Compound & Symmetry & System & Theory & Remark & Result \\
\hline
Si(CH₃)₂(OH)–OSi(OH)₃ + H₂F₃⁻(aq) (Si–O cleavage, low-k SiCOH cluster model) & - & plus 3 explicit H2O, etchant conc. 1 M, proceeding associatively & B3LYP-D4/C-PCM & this method missed its lab check & ΔG at 25 °C from the lower to the upper of the two points defining the ωB97M-V barrier 84.9 kJ mol⁻¹ \\
hydroxylated (0001)-oriented α-Al₂O₃ slab with 5.1 singly coordinated and 5.1 bridging OH groups per nm² & - & surface Al atom (bonded to 4 O, and to O of the adsorbate; 1.6 Å below the adsorbate-free surface's top heavy atom) beside intact adsorbed MeOH, coverage = 0.73/nm2 & HSE06 ΔSCF on r2SCAN+rVV10 geometries & a bond of the surface opens & Al 2p3/2 binding energy shift relative to the substrate peak 0.77 eV \\
ZnTe (F-43m) at a substitutional I doping level of 5.6×10²⁰ cm⁻³ (Te-site dopant fraction x = 3.12%) & - & periodic doping, neutral charge state, lattice vectors held at pristine r2SCAN+rVV10 values, SOC off & HSE06 on r2SCAN geometries & this method missed its lab check; the sampled k-points may miss some valleys & Fermi level relative to the valence band maximum 2.892 eV; doping-induced increase in optical bandgap 0.675 eV; optical effective mass of electrons m*_opt 0.253 m₀; plasma energy Ep without background dielectric screening 1.74 eV \\
surface-hydroxylated anatase TiO₂(001) (4.7 OH_t/nm²) & - & surface Ti atom (bonded to 5 O, and to F of the adsorbate; 1.6 Å below the adsorbate-free surface's top heavy atom; one of 2 alike) beside intact adsorbed ClF3, coverage = 0.78/nm2 & PBEsol ΔSCF on r2SCAN+rVV10 geometries & its lab check passed, but had no case like this; the real surface's full reconstruction is left out; partly dissociated, with a bond stretched by over 18%; less sure for a transition metal in a compound & Ti 2p3/2 binding energy shift relative to the substrate peak 0.12 eV \\
InGaZnO₄ glass & - & reaction In-O + NH3 → In-NH2 + H-O of one molecule with one In-O bond, one In–O bond (2.12 Å, chosen for a low saddle-point energy), In under attack 6-fold coordinated by O, leaving O shared by 1 Zn and 2 In at 116° and 138° to the bond & PBE0-D3(BJ) on r2SCAN+rVV10 geometries & barely checked against measurements; a learned potential made the glass; other bonds change too; probably about 0.2 eV too low, to judge by coupled cluster on molecules; the search is unsure in glasses with a metal & ΔE‡ (relative to the separated gas molecule and glass) 0.61 eV \\
MgO & Fm3̄m & Cr_Mg, net spin moment: 3 μB for charge +1, 4 μB for charge 0 & r²SCAN & such energies were too low in their lab check & vertical transition energy for radiative electron capture, initial charge state +1 0.07 eV; vertical optical transition energy for electron ionization at q = 0 3.20 eV; vertical transition energy for radiative hole capture, initial charge state 0 2.49 eV; E_abs for hole photoemission to the valence band from q = +1 (vertical) 5.62 eV \\
the reactant complex of the gas-phase abstraction NbH3Cp2 + CH3 → NbH2Cp2 + CH4 & - & doublet & PW6B95-D3(BJ)//ωB97X-D3(BJ) & not checked against measurements & enthalpy minus the summed enthalpies of the isolated reactants, all at 298 K -7.2 kJ mol⁻¹ \\
adsorbate-free monoclinic HfO₂(001) surface & - & ordered monolayer of the thiol C11H22S (R-SH → RS* + H*, R = undec-10-enyl, H* on a surface anion) & optB88-vdW on rev-vdW-DF2 geometries & not checked against measurements; the surface may rebuild to a lower form; a small difference, which magnifies errors; at one density or more, includes a rearrangement of the surface & reaction energy ΔEr per molecule inserted into the monolayer (from 2.53 to 3.79 molecules/nm², negative if downhill) -2.6 eV \\